DFT results

Within rev-vdW-DF2//r2SCAN+rVV10, a neutral Sn atom on Si's site in clean arsenic-terminated silicon (001) surface, 2×1 (surface cell area 2.36 nm²) (remark: r2SCAN+rVV10 missed its lab check; includes a rearrangement of the surface) is found to have an E(layer 3, under a dimer row) − E(layer 9) of 0.25 eV.
A neutral Pb atom on Si's site in clean Si(001)-2×1 at an in-plane strain of +1.5% (surface cell area 2.44 nm²) was studied in r2SCAN+rVV10 (remark: this method missed its lab check; includes a rearrangement of the surface), where its E(layer 3, under a dimer row) − E(layer 9) equals -0.20 eV.